According to r2SCAN+rVV10, bis(cyclopentadienyl)dimethylhafnium adsorbed on a full inhibitor layer of ethanol (bound by EtOH → C2H5O* + ½ H2; 6.7 per nm²), less one molecule per cell, on bare W(110) (1.48 nm² cell) (remark: not checked against measurements; the reference layer relaxed to a lower form) has a molecular adsorption energy (negative if bound) of -0.70 eV.
According to r2SCAN+rVV10, Mo(CO)6 adsorbed on a full inhibitor layer of trimethoxy(propyl)silane (bound by Si(nPr)(OMe)3 + H* → SiC5H13O2* + CH4O; 2.8 per nm²) on amorphous SiO2 with 4.1 OH/nm² (1.45 nm² cell) (remark: not checked against measurements; one patch of a glass that a learned potential made; the slab has a lower form) has a molecular adsorption energy (negative if bound) of -0.47 eV.
According to rev-vdW-DF2//r2SCAN+rVV10, CF3C2H4SH adsorbed on bare Ru(0001) surface (1.01 nm² cell) (remark: this method missed its lab check on desorption) has a molecular adsorption energy (negative if bound) of -1.66 eV.
According to r2SCAN+rVV10, tetrakis(dimethylamido)titanium adsorbed on bare Mo(110) surface (1.12 nm² cell) has a molecular adsorption energy (negative if bound) of -3.53 eV.
According to optB88-vdW//r2SCAN+rVV10, MoO2Cl2 adsorbed on a full inhibitor layer of (dimethylamino)trimethylsilane (bound by SiMe3(NMe2) + H* → SiC3H9* + C2H7N; 3.9 per nm²), less one molecule per cell, on amorphous Ta2O5 with 4.7 OH/nm² (1.27 nm² cell) (remark: not checked against measurements; one patch of a glass that a learned potential made; the slab has a lower form) has a molecular adsorption energy (negative if bound) of -0.82 eV.
According to r2SCAN+rVV10, MoCl5 adsorbed on a full inhibitor layer of hexanethiol (bound by HexSH → C6H13S* + ½ H2; 5.6 per nm²), less one molecule per cell, on bare (100) face of TiN (1.78 nm² cell) (remark: not checked against measurements; the adsorbed precursor is ionized, so this holds only at about one per cell) has a molecular adsorption energy (negative if bound) of -1.23 eV.
According to HSE06-D3(BJ)//r2SCAN+rVV10, trichloro(cyclopentadienyl)hafnium adsorbed on amorphous TiO2 with 4.1 OH per nm² (1.46 nm² cell) (remark: not checked against measurements; one patch of a glass that a learned potential made) has a molecular adsorption energy (negative if bound) of -2.02 eV.
At the HSE06-D3(BJ)//r2SCAN+rVV10 level, HfCl4 adsorbed on a full inhibitor layer of bis(dimethylamino)dimethylsilane (bound by SiMe2(NMe2)2 + H* → SiC4H12N* + C2H7N; 1.8 per nm²) on amorphous Al2O3 with 7.2 OH/nm² (1.11 nm² cell) (remark: not checked against measurements; includes a rearrangement of the surface; one patch of a glass that a learned potential made; the slab has a lower form) shows a molecular adsorption energy (negative if bound) of -1.61 eV.
According to optB88-vdW//r2SCAN+rVV10, tricarbonyl(1,3-cyclohexadiene)ruthenium adsorbed on a full inhibitor layer of acetic acid (bound by AcOH + NH2* → C2H3O2* + NH3; 4.3 per nm²), less one molecule per cell, on amorphous Si3N4 surface with 4.3 NH2 nm⁻² and 4.3 NH nm⁻² (1.16 nm² cell) (remark: not checked against measurements; one patch of a glass that a learned potential made; the slab has a lower form) has a molecular adsorption energy (negative if bound) of -0.97 eV.
At the optB88-vdW//r2SCAN+rVV10 level, PCl3 adsorbed on H-terminated Ge(100)-(2×1), one H per surface dimer atom (1.28 nm² cell) (remark: not checked against measurements) shows a molecular adsorption energy (negative if bound) of -0.41 eV.
According to HSE06-D3(BJ)//r2SCAN+rVV10, bis(ethylcyclopentadienyl)ruthenium adsorbed on a full inhibitor layer of trimethoxy(propyl)silane (bound by Si(nPr)(OMe)3 + H* → SiC5H13O2* + CH4O; 2.5 per nm²) on amorphous HfO2 with 6.7 OH/nm² (1.19 nm² cell) (remark: not checked against measurements; one patch of a glass that a learned potential made) has a molecular adsorption energy (negative if bound) of -0.74 eV.
At the rev-vdW-DF2//r2SCAN+rVV10 level, aniline adsorbed on disordered RuO2 layer on Ru(0001), with 3.8 OH per nm² (a model of ruthenium's native oxide) (1.57 nm² cell) (remark: not checked against measurements; its electronic state is in doubt; one patch of a glass that a learned potential made) shows a molecular adsorption energy (negative if bound) of -1.52 eV.